A defect pair of Si on the Hf site and an O vacancy in HfSiO4 [#141] (C1-symmetric defect with net charge -2) was studied in HSE06 at r²SCAN's lattice, where its average distance between the defect Si atom and 2 neighboring O atoms equals 1.891 Å.